First-principles data

tetragonal Ba2ZnGa4Ge3 [P-4m2, no. 115]; r²SCAN; interband part of Im ε(ω) at a photon energy of 0.5 eV 35; interband part of Im ε(ω) at a photon energy of 0.75 eV 27; interband part of Im ε(ω) at a photon energy of 1 eV 34; interband part of Im ε(ω) at a photon energy of 1.25 eV 29; interband part of Im ε(ω) at a photon energy of 1.5 eV 30; interband part of Im ε(ω) at a photon energy of 2 eV 24
orthorhombic platinum ditelluride (PtTe2) [Cmcm, no. 63]; r2SCAN+rVV10; interband part of Im ε(ω) at a photon energy of 3 eV 11; interband part of Im ε(ω) at a photon energy of 5 eV 7.5
tetragonal Sr2Ag4BiSb3 [P-4m2, no. 115]; r2SCAN+rVV10; interband part of Im ε(ω) at a photon energy of 0.5 eV 31; interband part of Im ε(ω) at a photon energy of 0.75 eV 17; interband part of Im ε(ω) at a photon energy of 1 eV 8.5; interband part of Im ε(ω) at a photon energy of 1.25 eV 6.1; interband part of Im ε(ω) at a photon energy of 1.5 eV 4.9; interband part of Im ε(ω) at a photon energy of 2 eV 12
ScCu6Al [Pm-3]; r²SCAN; interband part of Im ε(ω) at a photon energy of 0.5 eV 17; interband part of Im ε(ω) at a photon energy of 0.75 eV 12; interband part of Im ε(ω) at a photon energy of 1 eV 20; interband part of Im ε(ω) at a photon energy of 1.25 eV 32; interband part of Im ε(ω) at a photon energy of 1.5 eV 34; interband part of Im ε(ω) at a photon energy of 2 eV 27
trigonal LaZn2P2 [P-3m1, no. 164]; r²SCAN; interband part of Im ε(ω) at a photon energy of 0.5 eV 3.3; interband part of Im ε(ω) at a photon energy of 0.75 eV 3.1; interband part of Im ε(ω) at a photon energy of 1 eV 3.1; interband part of Im ε(ω) at a photon energy of 1.25 eV 13; interband part of Im ε(ω) at a photon energy of 1.5 eV 9.6; interband part of Im ε(ω) at a photon energy of 2 eV 6.0
tetragonal Mg4PtSn3 [P4/mmm, no. 123]; r²SCAN; interband part of Im ε(ω) at a photon energy of 3 eV 9.0; interband part of Im ε(ω) at a photon energy of 5 eV 3.0
tetragonal Hf4VFe5 [P4/mmm, no. 123]; r²SCAN; interband part of Im ε(ω) at a photon energy of 0.5 eV 71; interband part of Im ε(ω) at a photon energy of 0.75 eV 40; interband part of Im ε(ω) at a photon energy of 1 eV 27; interband part of Im ε(ω) at a photon energy of 1.25 eV 28; interband part of Im ε(ω) at a photon energy of 1.5 eV 22; interband part of Im ε(ω) at a photon energy of 2 eV 21
B2 YIr [Pm-3m]; r²SCAN; interband part of Im ε(ω) at a photon energy of 0.5 eV 160; interband part of Im ε(ω) at a photon energy of 0.75 eV 88; interband part of Im ε(ω) at a photon energy of 1 eV 48; interband part of Im ε(ω) at a photon energy of 1.25 eV 31; interband part of Im ε(ω) at a photon energy of 1.5 eV 20; interband part of Im ε(ω) at a photon energy of 2 eV 9.5